Calculated properties

transition-state theory on RPBE//r²SCAN+rVV10 gives the reaction O-AlMeCl* + H2O → O-AlCl(OH)* + CH4 (co-reactant's ligand exchange; following O-H* + AlMe2Cl → O-AlMeCl* + CH4; the grafted Al is bonded to one O and one OH of the surface) on amorphous InGaZnO₄ with 6.9 OH/nm² (surface supercell of 1.16 nm²) (remark: r2SCAN+rVV10 missed its lab check on barriers; a higher saddle may lie on the way; one patch of a glass that a learned potential made; other bonds change too; the barrier may be largely the molecule's release from another site) a log10 of the rate constant in s⁻¹ from the adsorbed state at 300 °C of 3.5.

rev-vdW-DF2 gives an ordered monolayer of the thiol C11H25NS (R-SH → RS* + H*, R = 11-aminoundecyl, H* on a surface anion) on bare (111)-oriented Cu₂O surface (coverage 4.84 molecules nm⁻², 3 per surface cell) (remark: a non-stoichiometric surface may be more stable; the molecules pull a cation off the surface, and may etch it) a tail gauche bond count of 0 per cell, an average number of bonds formed with the substrate of 2 per molecule and a mean d(S_mol–Cu_surf) of 2.16 Å.

DFT-LDA predicts that rutile TiO₂ with 4 Ti replaced by Ta, plus 1 Ti vacancy, per 12 formula units (lowest arrangement found, stress-free, space group Pmmm, the ideal rutile cell's axes a ≤ b) (remark: not checked against measurements; the rutile cell can't hold a distortion that may lower it; functionals disagree on whether it's polar; undoped rutile TiO2 comes out much too soft; includes local shifts around the defects) has an ionic polarization P_ion (nominal charges) of 0.0 μC/cm².

LC-ωPBE-D3(BJ)/SMD//B3LYP-D4 with no outer waters gives the aqueous equilibrium [Ta(O2)(OH)4(H2O)]⁻ + H2O2 ⇌ [Ta(O2)2(OH)2(H2O)]⁻ + 2 H2O (ligand, in any protonation state: peroxide) (remark: not checked against measurements, and ωB97M-V/SMD's mean absolute error on binding constants is 8.1 log units) a log10 equilibrium constant (25 °C) of 5.9.

ωB97M-V//ωB97X-D3(BJ) predicts that the reaction LiCl⁻(g) → Li(g) + Cl⁻(g) (remark: not checked against measurements) has an energy of dissociation at 0 K of 1.68 eV.

r2SCAN meta-GGA gives an O atom (bonded to 3 In and 1 Zn; to 3 In and 1 Ga without the defect; 2.70 Å from the defect) at interstitial H (charge -1; as a hydroxyl; nearest metals Ga at 2.5 Å, Ga at 2.6 Å, In at 2.7 Å, In at 2.7 Å and In at 2.8 Å) in amorphous In-Ga-Zn oxide (In:Ga:Zn = 2:1:1) (remark: such values missed their lab check; a learned potential made the glass; metals trap two of the electrons, and in HSE06 such forms are almost never as stable as charge +1; includes a lasting rearrangement of the glass) a ¹⁷O quadrupole coupling constant (C_Q) of -1.44 MHz and a quadrupolar asymmetry of 0.79.

HSE06 hybrid DFT gives a carbon interstitial (Cᵢ) in beta-SiC (lowest-energy structure taken separately for each charge) (remark: not checked against measurements) a defect relaxation volume in charge state +2 at E_F = E_VBM of 11.1 Å³, a relaxation volume at charge +2, Fermi level at the bottom of the conduction band of 10.3 Å³, a lowest (most negative or least positive) strain derivative of the formation energy among defect orientations, (001) biaxial tension, charge state +2, Fermi level at the valence band maximum of -250 meV/%, a (dE_f/dε_∥)_max over orientations, (001) biaxial strain, tension positive, q = +2, E_F = E_VBM of -141 meV/%, a lowest slope of formation energy vs. tensile strain among defect orientations, uniaxial stress along [110], charge +2, Fermi level at the valence band maximum of -132 meV/% and a max. dE_f/dε over orientations (uniaxial stress ∥ [110], tensile ε > 0, q = +2, E_F = E_VBM) of -75 meV/%.

PBE0-D3(BJ)//ωB97X-D3(BJ) predicts that gaseous La(iPr-fmd)⁻ (doublet, anion of: (N,N'-diisopropylformamidinato)lanthanum) has a relative electronic energy of the quartet state (doublet = 0) of 0.31 eV.

r²SCAN+rVV10 on rescaled r²SCAN geometries predicts that interstitial S in RuSi (space group Pm-3m) (most stable site, S next to 2 Si and 4 Ru, S taken from S2 gas) (remark: not checked against measurements; the small cell strains the interstitial, raising its energy) has a solution energy E_sol excluding zero-point energy of 6.02 eV and an energy of solution corrected for zero-point vibrations using r2SCAN frequencies of 6.07 eV.

ωB97M-V//ωB97X-D3(BJ) predicts that the gas-phase dissociative electron attachment e⁻ + NiCp(allyl) → NiCp + allyl⁻ (remark: not checked against measurements) has a 0 K thermochemical threshold energy of 2.33 eV.

DFT (PBEsol) predicts that the band of the Si-O stretch of O bonded to Ge and Si (mixed with the Ge-O stretch of O bonded to Ge and Si; one mode per cell) at the reacting site after the step O-H* + SiMe3(NMe2) → O-SiMe3* + HNMe2 on Ge(100)-(2×1), with one OH and one H on each dimer, and every OH on the same side of the row (1.3 nm² cell) (remark: not checked against measurements; the product may have lower forms; rough, from few k-points) has a per-cell infrared absorption intensity summed over x and y in the surface plane of 210 km/mol.

B2GP-PLYP-D3(BJ)//ωB97X-D3(BJ) predicts that CHClI⁺ formation from gas-phase CH₂ClI (e⁻ + CH₂ClI → CHClI⁺ + H + 2e⁻) (remark: this method's mean absolute error is over its lab check's limit) has a 0 K thermochemical threshold energy of 11.93 eV.

RPBE ΔSCF on r²SCAN+rVV10 geometries predicts that a B atom (bonded to 3 Cl, and to Rh of the surface) of intact adsorbed BCl3 on pristine rhodium (111) substrate (1.01 nm⁻² coverage) (remark: its lab check passed, but had no case like this; at best metastable, as a reacted form is lower) has a B 1s core-level binding energy relative to E_F (calibrated against one experimental peak) of 191.21 eV.

HSE06 hybrid DFT predicts that a pair made of the hydrogen interstitial and a substitutional carbon impurity at the nitrogen site (Hᵢ–C_N) in β-Si₃N₄ (charge -1, spin 1/2, on the N site with 3 Si at a mean 1.74 Å, about Cs symmetry, nucleus: Si with 4 N at 1.70 to 1.73 Å, 3.12 Å from the atom with the most spin) (remark: this charge is never the stable one; the isotropic part lacks core polarization) has a smallest-magnitude principal value of the ²⁹Si hyperfine tensor of -119 MHz, a ²⁹Si A-tensor principal component of second-largest magnitude of -120 MHz and a ²⁹Si A-tensor eigenvalue of greatest magnitude of -138 MHz.

HSE06 ΔSCF on r²SCAN+rVV10 geometries predicts that an N atom (bonded to 3 H, and to Al of the surface) of intact adsorbed NH3 on a-Al₂O₃ (7.2 F/nm²) (0.90 nm⁻² coverage) (remark: not checked against measurements; one small patch, and a learned potential made the glass; the surface is metastable, as it has a lower form; a bond of the surface opens) has a N 1s binding energy shift relative to N bonded to 3 H in gas-phase NH₃ of 2.41 eV.

r2SCAN meta-GGA predicts that C at the bcc Mo Σ5(001) twist boundary (interstitial, 1.01 solute atoms/nm²) has a smallest distance between an carbon atom and any molybdenum atom of 2.12 Å, a Bader charge of the C solute of -1.51 e and an expansion normal to the boundary relative to the clean boundary of 0.05 Å.